Computed values

## a free-standing (011) film of 8 cation layers cut from monoclinic (P21/c) Hf0.5Zr0.5O2, Hf and Zr in alternate planes, with 1 × (O replaced by 2 Cl) on each face per 38 Å² cell
r²SCAN+rVV10 results
remark: not checked against measurements; the k-mesh can miss a band edge
electron affinity Eea of the termination with the higher vacuum energy, using the bulk conduction band edge: 4.50 eV
depth of the bulk conduction band minimum below vacuum on the lower-vacuum-level side: 4.46 eV

## unsupported 6-cation-layer (010) slab cleaved from ferroelectric o-HfO2 (Pca21), polar axis c, with 2 × (O replaced by NH) on each face per 26 Å² cell
one-shot HSE06 on r²SCAN+rVV10 orbitals and geometries results
remark: not checked against measurements; sensitive to the arrangement of H; the k-mesh can miss a band edge
χ (bulk CBM, two-surface average): 0.71 eV

## freestanding ZrO2 membrane with (001) faces and 6 cation layers, derived from the antipolar orthorhombic Pbca polymorph, indexed on a 10.1 × 5.3 × 5.1 Å cell, with 2 HF taken up on each face per 53 Å² cell
r²SCAN+rVV10 results
remark: not checked against measurements; sensitive to the arrangement of H; the k-mesh can miss a band edge
χ (bulk CBM, two-surface average): 2.97 eV